LaCoNi4 (Cmmm, #65) by DFT (r2SCAN) => average volume per atom 14.2 Å³/atom
Pd3AuAl2 (P2_1/m, #11) by DFT (r2SCAN) => average volume per atom 14.8 Å³/atom
Sr2YRh4Sb3 (P-4m2, #115) by DFT (r2SCAN) => average volume per atom 22.5 Å³/atom
La2GaSn8 (P4/mmm, #123) by DFT (r2SCAN) => average volume per atom 28.0 Å³/atom
Cs2ThUS6 (Fm-3m, #225) by r²SCAN+rVV10 => average volume per atom 29.8 Å³/atom
BaMn8O16 (P2/c, #13) by r²SCAN+U => average volume per atom 11.2 Å³/atom
NaYb2TaO6 (Pmn2_1, #31) by DFT (r2SCAN) => average volume per atom 13.5 Å³/atom
La5Y6Sc (C2/m, #12) by DFT (r2SCAN) => average volume per atom 34.7 Å³/atom
La4PdIn (C2/c, #15) by DFT (r2SCAN) => average volume per atom 31.1 Å³/atom
CsFeInH6 (P312) by DFT (r2SCAN) => average volume per atom 13.3 Å³/atom
LaCuTe2 (P2/m) by r²SCAN+rVV10 => average volume per atom 30.2 Å³/atom
CsRu(PO4)2 (P-3, #147) by DFT (r2SCAN) => average volume per atom 15.5 Å³/atom
Na3RhF7 (Cm, #8) by DFT (r2SCAN) => average volume per atom 13.4 Å³/atom
FePd4Cu (Cmmm, #65) by DFT (r2SCAN) => average volume per atom 14.0 Å³/atom
Rb2CuMnBr6 (I4/mmm, #139) by r²SCAN+U+rVV10 => average volume per atom 28.7 Å³/atom
RbLi(NO3)2 (C2/c) by DFT (r2SCAN) => average volume per atom 14.3 Å³/atom